We ran PBEsol on HSE06 geometries on an oxygen interstitial defect adjacent to arsenic substituting for silicon (O_i–As_Si) in 4H-carborundum (4H polytype, charge 0, spin 1/2, on the quasi-cubic site of Si, about C1 symmetry, nucleus: C with 4 Si at 1.86 to 1.88 Å, 1.86 Å from the atom with the most spin) (remark: this charge is never the stable one; probably depends on the cell's size; rough, as it's sensitive to the k-mesh) and found that its isotropic HFCC for ¹³C is 42.1 MHz and its ¹³C anisotropic hyperfine parameter b (A∥ = a + 2b) is 0.21 MHz.
We ran r²SCAN on HSE06 geometries on a substitutional magnesium impurity (MgC) in cubic diamond (carbon) (charge 0, spin 1, about C3v symmetry, nucleus: C with 4 C at 1.48 to 1.56 Å, 1.48 Å from the atom with the most spin, mean of 3 alike) (remark: in a test radical the isotropic part was over 25% off the all-electron value) and found that its isotropic HFCC for ¹³C is -7.38 MHz and its ¹³C anisotropic hyperfine parameter b (A∥ = a + 2b) is 0.99 MHz.
We ran HSE06 on carbon substituting for oxygen adjacent to carbon substituting for oxygen (CO–CO) in quartz (silicon(IV) oxide) (P3_221, no. 154) (charge -1, spin 1/2, about C1 symmetry, nucleus: C with 1 C at 1.48 Å and 2 Si at 1.80 to 1.82 Å, part of the defect, 1.48 Å from the atom with the most spin) and found that its isotropic HFCC for ¹³C is 25.2 MHz, its ¹³C anisotropic hyperfine parameter b (A∥ = a + 2b) is 33.0 MHz, its net spin within the atom's Voronoi cell is 0.367 electrons, its PAW-sphere s spin population of the atom is 0.009 electrons and its PAW-sphere p spin population of the atom is 0.171 electrons.
When carbon substituting for silicon adjacent to carbon substituting for silicon (CSi–CSi) in β-trisilicon tetranitride (P6_3/m, no. 176) (charge -1, spin 1/2, about C1 symmetry, nucleus: C with 3 N at 1.29 to 1.47 Å, part of the defect, 3.67 Å from the atom with the most spin) is calculated with DD-PBE0 on HSE06 geometries (remark: this charge is never the stable one), the isotropic HFCC for ¹³C is 3.96 MHz, the ¹³C anisotropic hyperfine parameter b (A∥ = a + 2b) is 3.25 MHz and the net spin within the atom's Voronoi cell is 0.027 electrons.